## triclinic Hf2ON2 in P1
r2SCAN results
11 component of the elastic stiffness tensor in Voigt notation: 384 GPa
12 component of the elastic stiffness tensor in Voigt notation: 152 GPa
13 component of the elastic stiffness tensor in Voigt notation: 150 GPa
22 component of the elastic stiffness tensor in Voigt notation: 373 GPa
23 component of the elastic stiffness tensor in Voigt notation: 151 GPa
33 component of the elastic stiffness tensor in Voigt notation: 362 GPa

## hexagonal Al3BC in P6_3/mmc
r2SCAN results
11 component of the elastic stiffness tensor in Voigt notation: 347 GPa
12 component of the elastic stiffness tensor in Voigt notation: 62.2 GPa
13 component of the elastic stiffness tensor in Voigt notation: 62.0 GPa
33 component of the elastic stiffness tensor in Voigt notation: 312 GPa
44 component of the elastic stiffness tensor in Voigt notation: 146 GPa

## monoclinic Sn6AsSe3S2 in C2/m
r2SCAN+rVV10 results
44 component of the elastic stiffness tensor in Voigt notation: 41.0 GPa
55 component of the elastic stiffness tensor in Voigt notation: 41.8 GPa
66 component of the elastic stiffness tensor in Voigt notation: 29.2 GPa
15 component of the elastic stiffness tensor in Voigt notation: -18.7 GPa
25 component of the elastic stiffness tensor in Voigt notation: 17.4 GPa
35 component of the elastic stiffness tensor in Voigt notation: -1.0 GPa

## monoclinic CeMoBO6 in P2_1/c
r2SCAN+U results
11 component of the elastic stiffness tensor in Voigt notation: 168 GPa
12 component of the elastic stiffness tensor in Voigt notation: 37.5 GPa
13 component of the elastic stiffness tensor in Voigt notation: 67.5 GPa
22 component of the elastic stiffness tensor in Voigt notation: 136 GPa
23 component of the elastic stiffness tensor in Voigt notation: 73.1 GPa
33 component of the elastic stiffness tensor in Voigt notation: 166 GPa

## monoclinic intermetallic Ca2Cu3Zn2 in C2/m
r2SCAN results
11 component of the elastic stiffness tensor in Voigt notation: 85.7 GPa
12 component of the elastic stiffness tensor in Voigt notation: 32.2 GPa
13 component of the elastic stiffness tensor in Voigt notation: 26.2 GPa
22 component of the elastic stiffness tensor in Voigt notation: 105 GPa
23 component of the elastic stiffness tensor in Voigt notation: 64.1 GPa
33 component of the elastic stiffness tensor in Voigt notation: 110 GPa

## tetragonal Sr4Bi2O (strontium bismuth oxide) in I4mm
r2SCAN+rVV10 results
11 component of the elastic stiffness tensor in Voigt notation: 89.2 GPa
12 component of the elastic stiffness tensor in Voigt notation: 21.8 GPa
13 component of the elastic stiffness tensor in Voigt notation: 23.9 GPa
33 component of the elastic stiffness tensor in Voigt notation: 49.8 GPa
44 component of the elastic stiffness tensor in Voigt notation: 24.7 GPa
66 component of the elastic stiffness tensor in Voigt notation: 36.0 GPa

## cubic CsMnCl3
r2SCAN+U+rVV10 results
11 component of the elastic stiffness tensor in Voigt notation: 66.6 GPa
12 component of the elastic stiffness tensor in Voigt notation: 23.3 GPa
44 component of the elastic stiffness tensor in Voigt notation: 21.8 GPa

## monoclinic KTi2Cl6 (potassium titanium chloride) in C2/m
r2SCAN+U+rVV10 results
44 component of the elastic stiffness tensor in Voigt notation: 10.2 GPa
55 component of the elastic stiffness tensor in Voigt notation: 10.6 GPa
66 component of the elastic stiffness tensor in Voigt notation: 13.1 GPa
15 component of the elastic stiffness tensor in Voigt notation: -5.3 GPa
25 component of the elastic stiffness tensor in Voigt notation: 3.5 GPa
35 component of the elastic stiffness tensor in Voigt notation: 1.7 GPa

## rhombohedral NaZrS2 (sodium zirconium sulfide) in R-3m
r2SCAN results
11 component of the elastic stiffness tensor in Voigt notation: 139 GPa
12 component of the elastic stiffness tensor in Voigt notation: 37.2 GPa
13 component of the elastic stiffness tensor in Voigt notation: 35.4 GPa
33 component of the elastic stiffness tensor in Voigt notation: 99.2 GPa
44 component of the elastic stiffness tensor in Voigt notation: 39.8 GPa
14 component of the elastic stiffness tensor in Voigt notation: 15.4 GPa

## thortveitite-type Y2Si2O7
r2SCAN results
44 component of the elastic stiffness tensor in Voigt notation: 79.8 GPa
55 component of the elastic stiffness tensor in Voigt notation: 85.7 GPa
66 component of the elastic stiffness tensor in Voigt notation: 53.9 GPa
15 component of the elastic stiffness tensor in Voigt notation: -21.1 GPa
25 component of the elastic stiffness tensor in Voigt notation: 41.2 GPa
35 component of the elastic stiffness tensor in Voigt notation: 14.1 GPa

## orthorhombic intermetallic TiCuAl in Cmcm
r2SCAN results
44 component of the elastic stiffness tensor in Voigt notation: 82.0 GPa
55 component of the elastic stiffness tensor in Voigt notation: 74.6 GPa
66 component of the elastic stiffness tensor in Voigt notation: 117 GPa

## Y6SiP2Te3 in C2/m
r2SCAN+rVV10 results
46 component of the elastic stiffness tensor in Voigt notation: -8.7 GPa